Relaxed structures from a DFT study of gaseous Co(iPr-amd)2; name: bis(N,N'-diisopropylacetamidinato)cobalt

They can include metastable forms and fragments. An ion may have rearranged or come apart. Learned potentials proposed many of the starting structures.

The neutral form of Co(iPr-amd)2 (16 C, 1 Co, 34 H and 4 N atoms, quartet), relaxed in ωB97X-D3(BJ):
55
pbc="F F F"
Co 0.028 -0.014 -0.044
C 3.194 0.761 -1.595
C 2.387 1.99 -1.178
C 3.055 2.719 -0.007
N 1.051 1.553 -0.827
C -0.034 2.317 -0.801
C -0.09 3.76 -1.242
N -1.082 1.657 -0.322
C -2.432 2.177 -0.251
C -3.113 1.584 0.982
C -3.21 1.84 -1.528
H 3.244 0.044 -0.759
H 4.222 1.034 -1.883
H 2.711 0.254 -2.445
H 2.351 2.68 -2.044
H 4.081 3.034 -0.26
H 2.482 3.614 0.283
H 3.101 2.051 0.869
H -0.27 4.408 -0.37
H 0.844 4.077 -1.721
H -0.919 3.915 -1.947
H -2.413 3.277 -0.134
H -4.151 1.941 1.08
H -3.13 0.484 0.906
H -2.56 1.849 1.896
H -3.243 0.747 -1.664
H -4.245 2.218 -1.483
H -2.723 2.273 -2.416
C 0.217 -0.137 3.62
C 0.778 -1.35 2.879
C 2.308 -1.389 2.961
N 0.341 -1.287 1.5
C 0.076 -2.339 0.734
C 0.089 -3.761 1.24
N -0.208 -1.975 -0.511
C -0.658 -2.856 -1.569
C -2.153 -3.164 -1.432
C -0.354 -2.183 -2.907
H 0.528 -0.13 4.677
H 0.579 0.79 3.145
H -0.883 -0.13 3.575
H 0.379 -2.261 3.366
H 2.712 -2.267 2.433
H 2.727 -0.489 2.482
H 2.657 -1.422 4.007
H -0.732 -3.906 1.96
H -0.033 -4.486 0.427
H 1.031 -3.975 1.765
H -0.1 -3.812 -1.538
H -2.508 -3.816 -2.248
H -2.73 -2.225 -1.46
H -2.369 -3.663 -0.475
H -0.886 -1.219 -2.971
H 0.724 -1.978 -3
H -0.669 -2.812 -3.754

The cation of Co(iPr-amd)2 (16 C, 1 Co, 34 H and 4 N atoms, charge +1, triplet), relaxed in ωB97X-D3(BJ):
55
pbc="F F F"
Co 0.216 0.052 0.078
C 1.75 -3.234 0.639
C 2.151 -2.374 -0.555
C 1.617 -2.893 -1.891
N 1.746 -0.988 -0.315
C 2.325 0.08 -0.854
C 3.495 0.074 -1.789
N 1.652 1.172 -0.458
C 1.747 2.445 -1.19
C 0.5 2.642 -2.052
C 2.017 3.609 -0.242
H 2.102 -4.267 0.501
H 0.659 -3.262 0.766
H 2.192 -2.839 1.565
H 3.253 -2.377 -0.6
H 1.924 -3.938 -2.05
H 2 -2.296 -2.733
H 0.518 -2.851 -1.925
H 4.191 0.886 -1.535
H 4.031 -0.88 -1.751
H 3.148 0.234 -2.822
H 2.612 2.368 -1.867
H 0.393 1.826 -2.784
H 0.56 3.59 -2.608
H -0.407 2.665 -1.431
H 1.166 3.796 0.425
H 2.903 3.411 0.379
H 2.2 4.528 -0.819
C -0.076 2.233 2.648
C -1.342 2.14 1.797
C -1.708 3.446 1.098
N -1.205 1.041 0.829
C -1.971 -0.059 0.861
C -3.284 -0.161 1.575
N -1.341 -1.015 0.185
C -1.796 -2.385 -0.08
C -2.916 -2.399 -1.124
C -2.136 -3.175 1.186
H 0.809 2.417 2.024
H 0.088 1.298 3.207
H -0.162 3.054 3.376
H -2.172 1.881 2.475
H -1.877 4.24 1.842
H -2.627 3.329 0.505
H -0.909 3.781 0.422
H -3.921 -0.925 1.12
H -3.116 -0.434 2.629
H -3.808 0.803 1.547
H -0.928 -2.872 -0.539
H -3.156 -3.438 -1.399
H -3.84 -1.933 -0.751
H -2.607 -1.864 -2.034
H -1.347 -3.065 1.946
H -2.221 -4.244 0.939
H -3.092 -2.87 1.634

The anion of Co(iPr-amd)2 (16 C, 1 Co, 34 H and 4 N atoms, charge -1, triplet), relaxed in ωB97X-D3(BJ):
55
pbc="F F F"
Co 0.213 0.437 -0.536
C 0.136 -1.812 2.878
C 1.232 -2.145 1.86
C 0.912 -3.465 1.139
N 1.319 -1.054 0.924
C 2.39 -0.757 0.231
C 3.737 -1.45 0.393
N 2.224 0.233 -0.652
C 3.259 0.664 -1.561
C 3.168 -0.087 -2.9
C 3.123 2.172 -1.788
H -0.811 -1.629 2.346
H 0.392 -0.888 3.419
H -0.008 -2.628 3.608
H 2.176 -2.291 2.431
H 0.781 -4.303 1.848
H 1.715 -3.729 0.432
H -0.017 -3.343 0.558
H 4.512 -0.723 0.686
H 4.056 -1.903 -0.559
H 3.705 -2.24 1.154
H 4.27 0.485 -1.141
H 3.285 -1.172 -2.749
H 3.937 0.251 -3.619
H 2.17 0.081 -3.338
H 3.872 2.549 -2.508
H 3.237 2.713 -0.835
H 2.112 2.392 -2.171
C -2.411 1.392 3.061
C -1.892 2.328 1.957
C -0.695 3.136 2.467
N -1.468 1.591 0.791
C -2.286 1.163 -0.136
C -3.796 1.369 -0.107
N -1.701 0.524 -1.157
C -2.447 -0.224 -2.141
C -2.675 -1.67 -1.669
C -1.678 -0.212 -3.464
H -1.627 0.663 3.319
H -2.693 1.95 3.973
H -3.292 0.825 2.717
H -2.701 3.056 1.722
H -0.343 3.827 1.685
H 0.137 2.45 2.697
H -0.947 3.716 3.373
H -4.144 1.82 -1.05
H -4.315 0.403 0.006
H -4.107 2.02 0.72
H -3.441 0.23 -2.334
H -3.247 -1.689 -0.728
H -1.697 -2.139 -1.47
H -3.218 -2.273 -2.421
H -2.193 -0.801 -4.243
H -1.549 0.822 -3.821
H -0.672 -0.633 -3.301
